Computed values

Formula; Space group; System; Theory; Remark; Formation energy [eV]
ScHf3Ir12; No. 123; point defect H_i⁰, 32-site supercell, all Δμ = 0 relative to the elemental phases; r2SCAN+SOC; doubtful: it includes the strain energy of another functional's geometry; -0.03
HfTi3C2; No. 194; point defect N_i⁰, 48-site supercell, all Δμ = 0 relative to the elemental phases; HSE06; doubtful: it includes the strain energy of another functional's geometry; -3.83
Y6Sb2AsTe3; No. 2; point defect V_Y⁰ (next to 3 Sb and 3 Te), 36-site supercell, all Δμ = 0 relative to the elemental phases; r²SCAN; -; 1.91
Ca2AgIn; No. 225; point defect Ag_In⁰, 32-site supercell, all Δμ = 0 relative to the elemental phases; PBEsol; -; 0.32
W2MoSe2Te4; No. 156; point defect V_Te⁰ (site 1 of 4), 36-site supercell, all Δμ = 0 relative to the elemental phases; PET-OMAD-S (machine-learned potential); doubtful: it includes the strain energy of another functional's geometry; 2.66
CdSn3O4; No. 11; point defect Cd_Sn⁰ (site 2 of 3), 32-site supercell, all Δμ = 0 relative to the elemental phases; MACE-MPA-0 (machine-learned potential); doubtful: it includes the strain energy of another functional's geometry; 1.47
BaSr2Ca4; No. 156; point defect Ba_Ca⁰ (next to 3 Ba, 6 Ca and 3 Sr), 28-site supercell, all Δμ = 0 relative to the elemental phases; r²SCAN; -; 0.02
W3Mo3Ni2; No. 99; point defect W_Ni⁰ (next to 4 Mo and 8 W), 32-site supercell, all Δμ = 0 relative to the elemental phases; HSE06; doubtful: it includes the strain energy of another functional's geometry; 1.24
Sr2MgAg3Bi4; P-4m2; neutral Ag vacancy (4-fold site), 30-atom cell, from the pure elements; r2SCAN+SOC; doubtful: it includes the strain energy of another functional's geometry; -0.31
SrCu3O4; Cmmm; neutral Sr vacancy, 32-atom cell, from the pure elements; r2SCAN+D3(BJ); doubtful: it includes the strain energy of another functional's geometry; 7.56
La3Pt7Ag2; C2/m; neutral Ag vacancy, 36-atom cell, from the pure elements; r²SCAN; -; -0.21
Ca3Au8Sn3; No. 2; point defect Au_Sn⁰ (8-fold site), 28-site supercell, all Δμ = 0 relative to the elemental phases; SevenNet-0 (machine-learned potential); -; 0.31